Mg3Hg2SeTe4 [R3m]; HSE; volume 32.9 A^3/atom